{"compound": "SrAu2Ge2", "space_group": "P4/nmm", "method": "OFR2", "remark": "doubtful: it includes the strain energy of another functional's geometry", "ΔHf [eV/atom]": -0.51}
{"compound": "chalcopyrite cadmium silicon arsenide", "system": "substitutional Se impurity at the As site, 1 of 16 replaced", "method": "DFT (PBEsol)", "energy of substitution [eV]": 0.37}
{"compound": "monoclinic Nb6Mo(100) slab", "space_group": "C2/m", "system": "5.1 Å thick film", "method": "HSE06 hybrid DFT", "DOS within ~0.2 eV of EF [states/eV per atom]": 1.005}
{"compound": "cubic ZrRhNiIn", "space_group": "F-43m", "system": "substitutional Cd impurity at the In site, 1 of 8 replaced", "method": "r2SCAN meta-GGA", "DOS within ~0.4 eV of EF [states/eV per atom]": 0.743}